[DFT-PBEsol] InNi2PdSb (#156), (11-20) surface, 6.3 Å thick layer: surface energy γ = 1.21 J m⁻²